Calculated properties

We ran MACE-MPA-0 (machine-learned potential) on cubic Pb₄SeS₃ (Pm3̄m, No. 221) (remark: doubtful: the cell and its end members may not have kept one structure) and found that its energy of mixing from PbS and PbSe in the Fm-3m structure is 6.198 meV/atom.